Computed values

Compound & Space group & System & Method & Remark & Result \\
\hline
Co6Al19 (100) surface & No. 12 & treated as non-magnetic & r²SCAN & - & γ_surf 1.39 J m⁻² \\
Tm2Cu2Hg & P4/mbm & (310) surface & r²SCAN & - & WF 3.85 eV \\
Ca3MgGe2O8 & No. 14 & - & r²SCAN & - & magnetization M 0.00 μB per atom \\
Rh3Sn (001) surface & No. 221 & - & r²SCAN & - & γ_surf 1.86 J m⁻² \\
Ba7In3O2 & I4/mmm & (001) surface & r²SCAN & - & γ_surf 0.25 J m⁻² \\
Ni6CuAl & No. 123 & - & r²SCAN & - & largest atomic magnetic moment 0.63 Bohr magnetons; magnetization 0.39 T; abs((N_↑ − N_↓)/(N_↑ + N_↓)) at E_F 50 %; energetic preference for ferromagnetism over the lowest-lying alternative ordering 38 meV per magnetic atom \\
Hg2CdSe3 & Cc & (22-1) surface & r2SCAN+rVV10 & - & γ_surf 0.41 J m⁻² \\
Cu2InGaTe4 & No. 82 & - & r2SCAN+rVV10 & - & V/N 28.4 A^3/atom \\
Y2IrGe & Amm2 & - & r²SCAN & - & mass density 8.26 g cm⁻³; E_hull (compound itself excluded from the hull) 24 meV/atom; cohesive energy 5.75 eV per atom; N(E_F) 0.54 per eV per atom \\
HfCoAl2 & Cmcm & - & DFT-LDA & - & V/N 14.7 A^3/atom \\
NiGe & No. 129 & - & r²SCAN & - & energy cost of the most favourable interchange of two atoms of different species 1.47 eV \\
Cs2Na2Bi (0001) surface & No. 166 & - & r2SCAN+rVV10 & - & γ_surf 0.11 J m⁻² \\
Zr2Ni3Si & P63/mmc & - & r²SCAN & - & theoretical energy band gap 0.00 eV \\
BaLa2F8 & No. 12 & - & PBE0 & - & theoretical direct gap E_g^dir 9.90 eV; mass density 5.30 g cm⁻³; E_hull (compound itself excluded from the hull) 26 meV/atom \\
La2Pd3Sn5 (101) surface & No. 72 & - & r²SCAN & - & r2SCAN E_ads(H2S, molecular) -0.60 eV \\
TiV3C & No. 62 & compare: elements & GGA-PBEsol & - & V_PBEsol 11.75 A^3/atom; PBEsol formation energy -0.324 eV per atom \\
Sc4V23FeGe24 & No. 5 & - & r²SCAN & - & shear modulus 103 GPa; Young's modulus E 249 GPa \\
Tm2S3 & P21/m & - & r²SCAN & - & bulk modulus B_0 81 GPa \\
MnPdTe4 & C2/m & - & r2SCAN+rVV10 & - & mass density 7.30 g cm⁻³; E_hull (compound itself excluded from the hull) 23 meV/atom; cohesive energy 3.32 eV per atom; N(E_F) 0.39 per eV per atom \\
Mn5Al (10-2) surface & No. 10 & - & r²SCAN & - & WF 4.19 eV \\
Pt2Te & No. 194 & - & r2SCAN+rVV10 & - & shear modulus 48 GPa; Young's modulus E 132 GPa \\
MgZn2Te3 & No. 9 & C interstitial & r2SCAN+rVV10 & - & binding energy of a single interstitial C atom -4.94 eV; ΔV on adding one C atom 8.3 Å³; M_tot(host cell + one C atom) − M_tot(host cell) 0.00 Bohr magnetons \\
cubic PbTiO3 & No. 221 & - & HSE & - & theoretical direct gap E_g^dir 2.74 eV \\
Ag8Hf4NbO4(PO4)7 & No. 1 & - & r2SCANh & - & theoretical energy band gap 3.54 eV \\
Ga7BN8 & No. 8 & - & r²SCAN & - & shear modulus 123 GPa; Young's modulus E 309 GPa \\
C14 Cu2Cd & - & - & r²SCAN & - & theoretical energy band gap 0.00 eV \\
Sn5W8O22 & No. 176 & - & r2SCAN+U & - & shear modulus 41 GPa; Young's modulus E 104 GPa \\
Ti4Fe & I4/m & - & r²SCAN & - & bulk modulus B_0 115 GPa \\
ZrNiSn half-Heusler (111) surface & - & - & r2SCAN+rVV10 & from the mean of two faces 1.1 eV apart; about 0.4 eV more on a face of like energy & semilocal EA 3.53 eV; ionization potential (semilocal DFT) 4.15 eV \\
NiSnTeO6 & No. 163 & - & r2SCAN+U & - & theoretical direct gap E_g^dir 1.39 eV \\
V4SiC2 & No. 194 & - & r²SCAN & - & ΔH_f -0.58 eV per atom \\
RhGa15Bi8P8 & C2 & - & r2SCAN+rVV10 & - & bulk modulus B_0 63 GPa \\